Simulation summary

formula & symmetry & method & K0 [GPa] \\
\hline
NiAu₆Cu₅ & Immm & GGA-PBEsol & 176 \\
Ca3Mg2Al7 & C2/m & GGA-PBEsol & 55 \\
Ir₄Sb₄SeS₃ & R3 & PET-OMAD-S (machine-learned potential) & 144 \\
Pt2Pd3Cu & P4/mmm & EAM (force field) & 200 \\
Pt₄Ag₅ & I4/mmm & EAM (force field) & 153 \\
CaYCuTe₃ & P2₁/m & PET-OMAD-S+D3(BJ) (machine-learned potential) & 46 \\
Pd₂NiSb₆ & P3̄1m & GGA-PBEsol & 93 \\
W4Mo3 & R3m & EAM (force field) & 294 \\